Crystal; Case; Theory; Remark; Result
amorphous ZrF4; top Zr atom (originally bonded to 6 F) carrying 1 CH3 (the surface has 1 F fewer), 1.39 nm² cell; r²SCAN+rVV10; one site of one small amorphous model; "Bader charge of the Zr atom 2.69 e; total Bader charge of the ligands -0.44 e; outward displacement of the Zr atom -0.01 Å; length of the Zr atom's shortest bond to the surface 2.11 Å; number of the Zr atom's remaining bonds to the surface 5"
Si in place of one Ir atom 0.3 Å below the Al/Ir-terminated IrAl(110) surface; -; rev-vdW-DF2; this method missed its lab check on pure metals; "substitution energy (Si taken from solid Si, Ir returned to solid Ir) 0.80 eV; segregation energy (from the like site 4.4 Å deep, negative if this site is favored) -2.16 eV"